When the reaction SiCl2(g) + H* → SiHCl2* (insertion in a surface bond) at a surface Si atom on H-covered Si(001)-2×1, strained by −3.0% in its plane (slab model with a 2.22 nm² lateral cell) is calculated with ωB97M-V//r2SCAN+rVV10 (remark: not checked against measurements), the barrier height referenced to the adsorbed state is 0.73 eV, the transition-state energy relative to the separated reactants is 0.29 eV, the backward reaction barrier is 2.07 eV and the overall activation energy, largest rise from any state to a later one is 0.73 eV.
We ran ωB97M-V//r2SCAN+rVV10 on the reaction O-H* + BuCN → O-(BuCN·H)* (BuCN = pentanenitrile) on amorphous SiO₂ with 4.1×10¹⁴ OH/cm² (1.45 nm² of surface per supercell) (remark: r2SCAN+rVV10 missed its lab check on barriers; a lower path may exist; one patch of a glass that a learned potential made; the slab has a lower form) and found that its surface reaction barrier starting from the adsorbed state is 2.20 eV and its transition-state energy relative to the separated reactants is 0.95 eV.
When the reaction N-H* + RuO4 → N-RuO3(OH)* on amorphous Si₃N₄ with surface densities of 4.3 NH₂ and 4.3 NH per nm² (1.16 nm² of surface per supercell) is calculated with r2SCAN+rVV10 (remark: this method missed its lab check on barriers; a lower path may exist; a spin crossing wasn't calculated; an electron probably moves on adsorption; its edge-sharing tetrahedra may be unusually reactive; its electronic state is in doubt; one patch of a glass that a learned potential made; the slab has a lower form), the surface reaction barrier starting from the adsorbed state is 1.23 eV.
We ran r2SCAN+rVV10 on the reaction O-H* + Ru(C6H6)(chd) → O-Ru(chd)(C6H6·H)* (Ru(C6H6)(chd) = (benzene)(1,3-cyclohexadiene)ruthenium) on amorphous HfO₂ with 6.7×10¹⁴ OH/cm² (1.19 nm² of surface per supercell) (remark: this method missed its lab check on barriers; a lower path may exist; one patch of a glass that a learned potential made) and found that its surface reaction barrier starting from the adsorbed state is 1.90 eV and its transition-state energy relative to the separated reactants is 0.66 eV.